Computed values

We ran DFT (r2SCAN) on H_i^{0} in ordered Ge0.25Si0.75 in No. 156 (48-atom cell) (remark: doubtful: the moment doesn't fit the electron count, so bands are partly filled on this k-mesh) and found that its total magnetic moment per cell is 0.553 μB and its maximum local spin moment is 0.037 μB.
When Al substituting for Sn (site 1 of 2) in SnGeSiN4 in Pm (1 in 4) is calculated with DFT (r2SCAN) (remark: doubtful), the total magnetic moment per cell is 1 μB.
We ran DFT (r2SCAN) on a neutral Ge vacancy (site 1 of 5) in SiGe5N8 in Pm (28-atom cell) and found that its total magnetic moment per cell is 4 μB.
We ran DFT (PBEsol) on Al_Sn in ordered Hf0.5Zr0.5Ge0.5Sn0.5O4 in No. 82 (1 in 4) and found that its total magnetic moment per cell is 1 μB and its maximum local spin moment is 0.096 μB.
We ran DFT (LDA) on Cs_i^{0} in BiBr9Cs3Sb in No. 156 (28-atom cell) (remark: doubtful: the moment doesn't fit the electron count, so bands are partly filled on this k-mesh) and found that its total magnetic moment per cell is 0.743 μB and its maximum local spin moment is 0.085 μB.
We ran DFT (LDA) on C_N (next to 2 In and 4 Sc) in ordered Sc0.5In0.5N in No. 123 (1 in 16) (remark: doubtful) and found that its total magnetic moment per cell is 0.000 μB and its maximum local spin moment is 0.000 μB.
When F_i^{0} in AgF4La in No. 166 (24-atom cell) is calculated with DFT (PBE) (remark: doubtful), the total magnetic moment per cell is 0.001 μB and the maximum local spin moment is 0.000 μB.
We ran DFT (r2SCAN) on V_Mg^{0} in spinel magnesium indium oxide in No. 227 (28-atom cell) and found that its total magnetic moment per cell is 2 μB and its maximum local spin moment is 0.458 μB.
We ran r²SCAN+rVV10 on V_Ti^{0} in Ba4O10PtTi2 in No. 64 (34-atom cell) and found that its total magnetic moment per cell is 4 μB and its maximum local spin moment is 0.799 μB.
When Mn_Cu in AuCuLaO4Y in No. 187 (1 in 6) is calculated with DFT (r2SCAN), the total magnetic moment per cell is 4 μB and the maximum local spin moment is 3.293 μB.
We ran DFT (LDA) on a neutral Sb vacancy in Na3SbSe3 in P213 (28-atom cell) and found that its total magnetic moment per cell is 0.969 μB and its maximum local spin moment is 0.281 μB.
We ran optB88-vdW on W_Nb in YNbO4 (yttrium niobate) in No. 13 (1 in 4) and found that its total magnetic moment per cell is 1 μB and its maximum local spin moment is 0.644 μB.